{"compound": "TiTa2VC2", "space_group": "Pm", "method": "DFT (PBEsol)", "remark": "without LO-TO splitting", "highest-frequency Γ mode without LO–TO splitting [cm-1]": 756}
{"compound": "germanium disulfide", "space_group": "Ibam, No. 72", "system": "cell parameters taken from SiS2", "method": "DFT-LDA", "remark": "without LO-TO splitting", "highest-frequency Γ mode without LO–TO splitting [cm-1]": 461}